Simulation summary

formula; symmetry; system; method; remark; net magnetic moment μ [μB/atom]
RuIr2Co(010) slab; Cm, no. 8; d_slab = 4.0 Å; PBEsol; doubtful; 0.63
CoAg2Al2(11-20) slab; R3m, no. 160; d_slab = 8.4 Å; HSE06; -; 0.38
Mn2Fe3Co2; -; slab model of the (110) surface, approximately 11 Å thick, indexed in the unit cell of the ordered structure; WC; -; 1.88
KCrSeTe(11-20) slab; R3m, no. 160; d_slab = 5.9 Å; HSE06; -; 0.75
ruthenium monoboride; -; slab model of the (11-20) surface, approx. thickness 7 Å, Co instead of the outermost Ru; PBEsol; -; 0.13
VAu8; I4/mmm; (001) surface, 6.0 Å film; r2SCAN; not the ground state; 0.36
La2FeGe4; Amm2, no. 38; -; PBEsol; -; 0.25
Mn3Sb; -; slab model of the (111) surface, approx. thickness 9 Å, Rh instead of the outermost Mn; PBEsol+SOC; -; 0.93
cobalt(0001) slab; R-3m, no. 166; d_slab = 6.7 Å; r2SCAN+rVV10; -; 1.88
CaCo4As2; -; slab model of the (100) surface, roughly 14 angstroms thick, using the ordered phase's crystallographic axes, outermost arsenic atoms replaced by bismuth; HSE06; -; 0.96
MnPt3Cu(110) slab; Cmcm, no. 63; d_slab = 7.6 Å; r2SCAN+rVV10; not the ground state; 0.96
CoPdNi2; P3m1, no. 156; -; PBEsol; -; 0.85
WNi2; -; slab model of the (110) surface, ≈11-Å-thick layer, film plane {111} in the underlying cubic frame, outermost Ni exchanged for Co; HSE06; -; 0.36
MnNi3Ga; C2/c, no. 15; -; PBEsol; -; 0.72
RuCo2Ag(11-20) slab; P3m1, no. 156; d_slab = 7.9 Å; PBEsol; -; 0.87
MoCo2Pt; -; (100) film, about 7 Å thick; TM; -; 0.56
Mn5B2Ga; I4/mcm, no. 140; -; LDA; -; 0.97
titanium trichloride; -; 2D slab; PBEsol; -; 0.25
Co4Ni3(0001) slab; P6_3/m, no. 176; d_slab = 7.9 Å; r2SCAN; -; 1.38
dysprosium aluminate perovskite(001) slab; -; d_slab = 5.2 Å; PBEsol+SOC; -; 0.98
CoPt; R3m; (11-20) surface, 6.7 Å film; r2SCAN; -; 1.20
MnFe3Co; Cm, no. 8; -; PBEsol; doubtful; 0.02
FeCo2Pt5Ni2; P4/mmm, no. 123; -; BEEF-vdW; -; 0.98
NiAu3(110) slab; P4/mmm, no. 123; d_slab = 4.1 Å; PBEsol+SOC; -; 0.11